Computed values

1. ScHf₂ZrN₄ (P2/m), neutral vacant Zr site, 32 atoms per supercell: optB88-vdW DOS within ~0.4 eV of E_F 0.236 states/eV per atom